DFT results

Task: estimate the HSE result for Au4Cu2Zn3 (C2/m).
Answer: calculated band gap 0.00 eV